Computed values

Q: What does PET-OMat-S (machine-learned potential) give for MoNbV$_4$ (space group F$\bar{4}$3m)?
A: The volume is 14.8 Å³ per atom.

Task: estimate the HSE06+D3(BJ) result for ReSeTe (space group Pm).
Answer: volume 21.2 Å³ per atom

Task: estimate the r2SCAN meta-GGA result for ZnIn$_4$N$_4$S (space group R3m) ((0001) in-plane biaxial strain of +1%).
Answer: volume 16.5 Å³ per atom

Q: What does HSE06 hybrid DFT give for MnCuAl$_2$ (space group P4/mmm)?
A: The volume is 14.1 Å³ per atom.

Q: What does r2SCAN meta-GGA give for La2GeMoO8 (space group I-4)?
A: The volume is 13.7 Å³ per atom.

Q: What does HSE06 hybrid DFT give for MgTl$_2$SiSe$_4$ (space group I$\bar{4}$2m)?
A: The volume is 27.3 Å³ per atom.

Q: What does HISS give for GaAlNP (space group P3m1)?
A: The volume is 14.9 Å³ per atom.

Q: What does r2SCAN+D3(BJ) give for Ga$_8$TeSe$_7$ (space group P3m1) (+0.75% axial strain in the [11$\bar{2}$0] direction)?
A: The volume is 25.4 Å³ per atom.

Task: estimate the DFT-LDA result for Cr$_2$Zn (space group I4/mmm) (remark: not the ground state; doubtful).
Answer: volume 11.7 Å³ per atom

Q: What does DFT-LDA give for NbMo$_2$ (space group Cmme)?
A: The volume is 15.8 Å³ per atom.

Q: What does DFT (PBEsol) give for MgScCuSn (space group F-43m)?
A: The volume is 18.7 Å³ per atom.

Q: What does r2SCAN meta-GGA give for ZrTi$_2$Co$_6$Sn$_3$ (space group Immm)?
A: The volume is 14.4 Å³ per atom.

Task: estimate the PET-OMAD-S (machine-learned potential) result for MgZnGe$_2$O$_6$ (space group R3).
Answer: volume 9.9 Å³ per atom

Task: estimate the MACE-MPA-0+D3(BJ) (machine-learned potential) result for CuAgSe$_4$O$_{10}$ (space group P$\bar{1}$).
Answer: volume 15.0 Å³ per atom

Q: What does DFT (PBEsol) give for Mg$_2$LaPt$_2$ (space group I4/mmm)?
A: The volume is 20.7 Å³ per atom.

Task: estimate the r2SCAN meta-GGA result for Ti3NbC2N2 (space group Pmm2).
Answer: volume 10.5 Å³ per atom